r²SCAN+rVV10 predicts that the reaction GeH3* → GeH2* + H* (decomposition of an adsorbed fragment; the group's H moves to a surface Ge atom that is three or more bonds from its site, and its Ge atom bonds to a surface Ge atom that is two bonds from its site) at the two atoms of one dimer (Ge-GeH3 and Ge-H) on otherwise clean Si(001)-2×1, with its top layer of Ge (2.36 nm² cell) (remark: a state with two lone dangling bonds may have a lower, spin-polarized form) has a H-Ge internuclear distance across the new bond in the optimized product structure of 1.54 angstrom and a formed Ge-Ge bond length in the final state (FS) of 2.51 angstrom. r²SCAN+rVV10 predicts that the reaction BH* → B* + H* (decomposition of an adsorbed fragment; the group's H moves to a surface Ge atom that is two bonds from its site) bridging the two atoms of one dimer (Ge and Ge) on otherwise uncovered germanium (001) surface with 2×1 periodicity (lateral cell area of 2.56 nm²) has a H-Ge internuclear distance across the new bond in the optimized product structure of 1.55 angstrom.